According to r2SCAN, W migration by the interstitial mechanism in wurtzite GaN [P63mc] (path: the lowest for long-range travel within one plane, charge +3) (remark: a rival form or path lies close; the supercell may bias an open shell's anisotropy; it may have changed its form; not checked against measurements) has an Em at -2% biaxial (001) in-plane strain of 1.385 eV.
At the r2SCAN level, migration of the La interstitial in monoclinic zirconium oxide (path: the lowest for long-range travel along one line, charge +3) (remark: a rival form or path lies close; it may have changed its form; not checked against measurements) shows an Em at -2% biaxial (001) in-plane strain of 1.716 eV.